DFT results

Q: What does MS-B86bl give for neutral Ti on the Al site (Ti_{Al}) (site 1 of 3) in Sc4TiAl3 intermetallic [P4/mmm] (simulation box of 32 atoms)?
A: The electronic density of states near the Fermi level (within about 0.4 eV) is 0.710 states/eV per atom, the spin polarisation near the Fermi level is 3.15 %, the net μ_spin per cell is 13.95 μB and the maximum spin magnetic moment on a single atom is 1.649 μB.

Task: estimate the PET-OMat-S+D3(BJ) (machine-learned potential) result for Al5P2Sb3 [R3m].
Answer: G_VRH 30.66 GPa, Hill Young's modulus E_H 78.95 GPa, elastic stiffness c11 106.3 GPa, elastic stiffness c12 40.47 GPa, elastic stiffness c13 34.91 GPa and elastic stiffness c33 125.5 GPa

Task: estimate the OFR2 result for neutral H at an interstitial site (H_{i}) in lanthanum titanium oxide (La3Ti4O12) [Amm2] (relative to the pure elements, supercell of 38 atoms) (remark: doubtful: it includes the strain energy of another functional's geometry).
Answer: energy of formation 0.51 eV

Q: What does LDA give for the (001) surface plane of ordered PbSe0.5Te0.5 [P4/nmm] (12.6 Å slab)?
A: The E_vac − E_CBM is 3.93 eV.

Q: What does HISS give for ordered Ga0.25Al0.75P0.75Sb0.25 [P3m1]?
A: The computed largest energy gap near the Fermi level is 0.901 eV and the computed HOMO-LUMO energy gap ΔE_HL is 0.901 eV.

Task: estimate the r2SCAN+SOC result for a neutral In-site vacancy (V_{In}) (site 1 of 2) in yttrium indium telluride (YIn3Te4) [R-3m] (simulation box of 32 atoms).
Answer: electronic density of states near the Fermi level (within about 0.4 eV) 0.302 states/eV per atom

Q: What does r2SCAN give for N on the O site (N_{O}) (site 2 of 6) in ordered Mg0.5Zn0.5O [Pm] (1/16 substitution) (remark: doubtful)?
A: The maximum spin magnetic moment on a single atom is 0.529 μB.

Task: estimate the HSEsol result for the (010) surface plane of ScZr5Rh6 intermetallic [Cmmm] (6.9 Å slab).
Answer: computed energy band gap 0.00 eV

Task: estimate the TM result for Au on the Pd site (Au_{Pd}) (13-fold site) in Zr3Pd2Zn intermetallic [P4mm] (1/8 substitution) (remark: doubtful: it includes the strain energy of another functional's geometry).
Answer: substitution energy E_sub 0.32 eV

Q: What does PBEsol give for Pt on the Ti site (Pt_{Ti}) in titanium indium nitride (Ti2InN) [P6_3/mmc] (1/16 substitution)?
A: The substitution energy E_sub is 2.70 eV.

Task: estimate the optPBE-vdW result for Te on the In site (Te_{In}) in wurtzite indium monoantimonide [P6_3mc] (5.56% Te-doped) (remark: doubtful).
Answer: net μ_spin per cell 0.464 μB and maximum spin magnetic moment on a single atom 0.069 μB

Q: What does r2SCAN give for the (010) surface plane of LiMgCl2Br [P2_1/m] (5.6 Å slab)?
A: The E_vac − E_CBM is 2.12 eV.